Simulation summary

According to HSE06 hybrid DFT, Ge1 S2 Sc3 (space group P-3m1, no. 164) has a V/N of 18.8 Å³ per atom.
According to DFT (PBEsol), Ag1 As1 Li2 S4 (space group I-42m, no. 121) (remark: without LO-TO splitting) has a highest phonon wavenumber at q = 0 (without LO–TO splitting) of 403 cm-1.
According to MACE-MPA-0 (machine-learned potential), Pb2TaO4 (space group I4/mmm) (at 2 GPa) has a V/N of 15.6 Å³ per atom.
At the r2SCAN meta-GGA level, Au4 Pd1 Sr1 (space group Amm2, no. 38) shows a V/N of 20.7 Å³ per atom.
According to r2SCAN meta-GGA, Ag5 Hf1 (space group P4/mmm, no. 123) ((001)-plane biaxial strain: +2%) (remark: doubtful) has a distance from Ag to its farthest first-shell neighbor of 3.020 Å.
At the DFT (PBEsol) level, LuNbN2 (space group P63/mmc) shows a B_0 of 266 GPa.
According to HISS+SOC, MgTa2Ti (space group P4/mmm) has a min. optical phonon freq. at Γ (imag. as negative) of 78.40 cm-1.
According to HSE06+D3(BJ), Br7 Ca2 I1 Sr2 (space group Cm, no. 8) has a computed VBM–CBM gap of 5.22 eV.
At the HISS level, ordered Ta0.5Nb0.5C (space group P-6m2, no. 187) (remark: without LO-TO splitting) shows a highest phonon wavenumber at q = 0 (without LO–TO splitting) of 711 cm-1.
At the r2SCAN meta-GGA level, Ir1 Nb1 W2 (space group Ama2, no. 40) shows an E_f of -0.16 eV/atom.
According to HSE06 hybrid DFT, Hf3 Nb1 S8 (space group P-3m1, no. 164) (remark: doubtful: it includes the strain energy of another functional's geometry) has an E_f of -1.54 eV/atom.
In the lab, SiC (6H, P63mc) shows a thermal conductivity of 4.9 W/(cm K) (single crystal, in the basal plane, 300 K, n-type, N impurity 1e17 per cm3, longitudinal heat flow). In the lab, unstrained SiC (6H, P63mc) shows a thermal conductivity of 273 W/(m K) (single crystal, along c, 300 K, semi-insulating). In the lab, unstrained SiC (phase not stated) shows a thermal conductivity of 5 W/(cm K) (approximate). According to r2SCAN meta-GGA, 2H-silicon carbide ((11-20)-plane biaxial strain: -0.75%) has a min. optical phonon freq. at Γ (imag. as negative) of 270.5 cm-1, a Tr(κ_L)/3 at room temperature of 515.7 W/(m·K), a κ_L (⊥ c, 300 K) of 536.8 W/(m·K), a c-axis component of the lattice thermal conductivity tensor at room temperature of 473.5 W/(m·K) and an isotopically pure lattice thermal conductivity κ_pure at room temperature, averaged over x, y and z of 586.1 W/(m·K).
At the DFT (PBEsol) level, Ga1 I1 O6 Sn1 (space group P312, no. 149) (remark: doubtful: two programs disagree under PBEsol) shows a static ε_r of 29.3.
According to mBJ, P1 Rb1 Zn1 (space group P4/nmm, no. 129) (remark: doubtful) has a reciprocal of the direction-averaged inverse hole effective mass of 0.643 m_e.
According to r2SCAN meta-GGA, Al1 Ga2 In1 Sb4 (space group P-42m, no. 111) ((001)-plane biaxial strain: +1%) (remark: without LO-TO splitting) has a highest phonon wavenumber at q = 0 (without LO–TO splitting) of 304 cm-1.
According to DFT (PBEsol), Ga3Al3B2Sb8 (space group R3m) has a C44 of 29.53 GPa, a Hill-averaged Poisson ratio of 0.265, an empirically estimated Vickers hardness of 4.973 GPa, a polycrystalline P-wave velocity of 4.484 km/s, a shear sound speed (polycrystalline) of 2.534 km/s and a Debye characteristic temperature from elastic data of 283.2 K.
At the DFT (PBEsol) level, Cd1 In2 O6 Sn1 (space group R-3, no. 148) shows a VRH shear modulus G of 56.05 GPa, a Hill Young's modulus E_H of 147.4 GPa, a C11 of 245.1 GPa, a C12 of 121.8 GPa and a C13 of 75.72 GPa.
According to DFT-LDA, CsSnCO3F (space group P-6m2) (remark: doubtful: it includes the strain energy of another functional's geometry) has an E_f of -2.00 eV/atom.
At the PET-OMAD-S (machine-learned potential) level, Au6 Nb2 Pb3 Ta1 (space group Cmmm, no. 65) shows a B_0 of 110 GPa.
According to DFT (PBEsol), Al1 Cu1 Sc4 Te8 (space group P-42m, no. 111) (remark: without LO-TO splitting) has a highest phonon wavenumber at q = 0 (without LO–TO splitting) of 300 cm-1.
At the SevenNet-l3i5 (machine-learned potential) level, Au3 Cr1 (space group Pm-3m, no. 221) shows a V/N of 17.6 Å³ per atom.
According to r2SCAN meta-GGA, Al1 Ga2 Sb3 (space group I-4m2, no. 119) (+3.6% uniaxial deformation along [100]) has an energy difference ΔE with respect to the unstrained lattice of 9.494 meV per atom and a uniaxial stress (tension positive) of 2.871 GPa.
At the DFT-LDA level, Na1 S1 Tl1 (space group P4/nmm, no. 129) shows a V/N of 23.1 Å³ per atom.
At the r2SCAN+SOC level, Au3 Pd1 Ta2 (space group P4mm, no. 99) shows an E_f of -0.16 eV/atom.
According to PBEsol+D3(BJ), CuAuGaBO4 (space group I-4) has a density of states N(E) averaged over approximately E_F ± 0.2 eV of 0.633 states/eV per atom.
At the r2SCAN meta-GGA level, Ag1 Ca2 Pt3 (space group R-3m, no. 166) shows a density of states N(E) averaged over approximately E_F ± 0.2 eV of 0.499 states/eV per atom.
According to DFT (PBEsol), Ga1 Li1 Ti1 Zn1 (space group Pmmm, no. 47) has a density of states N(E) averaged over approximately E_F ± 0.2 eV of 0.507 states/eV per atom, an average v_F of 4.074 10⁵ m/s, a VRH shear modulus G of 48.22 GPa, a Hill Young's modulus E_H of 121.9 GPa, an intraband plasma frequency ω_p (isotropic average) of 4.342 eV and a direction-averaged resistivity scaling figure of merit (ρ_0λ) of 12.79 10⁻¹⁶ Ω m².
At the r2SCAN+D3(BJ) level, Sr2PdCu (space group R3m) shows a V/N of 31.4 Å³ per atom.
According to HSE06 hybrid DFT, Hf1 Pt1 S8 Sn2 (space group C2/m, no. 12) ((100)-plane biaxial strain: -1.5%) has a distance from Sn to its farthest first-shell neighbor of 2.569 Å and a strain perpendicular to the (100) plane of 1.194 %.
According to PET-OMat-S (machine-learned potential), Al1 In5 N6 (space group P-4m2, no. 115) has a V/N of 15.0 Å³ per atom.
According to r2SCAN+D3(BJ), InSb3STe5 (space group Cm) has an electron effective mass m* of 0.23 m_e.
According to SCAN+rVV10, 4H-tin disulfide (space group P63mc, no. 186) (shear strain of +3.38% between the [1-100] and [0001] directions) has an energy difference ΔE with respect to the unstrained lattice of 0.921 meV per atom and a shearing stress of 0.315 GPa.